Computed values

formula  symmetry  system  method  remark  result
Ag₂ReCl₆  R-3, #148  -  rVV10  not the ground state  maximum spin magnetic moment on a single atom 1.741 μB
Ga₂ZnGeO₆  P-6m2, #187  -  LAK  -  DOS near EF (about ±0.2 eV) 0.064 states/eV per atom
MgTiO3  P4mm  -  vdW-DF-C09  doubtful  average electron effective mass 0.90 m0
AlGaO₃  R3m, #160  +0.8% isotropic strain within the (11-20) plane  MACE-MPA-0 (machine-learned potential)  -  average volume per atom 9.9 Å³ per atom
VTaC2  R-3m  +2.25% uniaxial strain along [0001]  PBEsol  -  DOS near EF (about ±0.2 eV) 0.406 states/eV per atom; mean Fermi speed 4.937 10⁵ m/s; strain-induced change in total energy 7.148 meV per atom; axial stress under uniaxial loading (tensile positive) 10.73 GPa
Hf2ZrGeO8  R3m  -  r2SCAN+D3(BJ)-ATM  doubtful  average electron effective mass 1.68 m0
TiPrO₂S  P4/mmm, #123  -  MACE-MPA-0 (machine-learned potential)  not the ground state  formation energy -2.55 eV/atom
InTlTe₃  R3m, #160  -  r2SCAN+rVV10  -  DOS near EF (about ±0.2 eV) 0.427 states/eV per atom